First-principles data

Q: What does LDA give for In6As5Sb [P3m1] (-4.5% biaxial strain in the (11-20) plane, other dimensions held)?
A: The energy difference ΔE with respect to the unstrained lattice is 54.46 meV atom⁻¹ and the ⟨σ_∥⟩ (tension positive) is -7.474 GPa.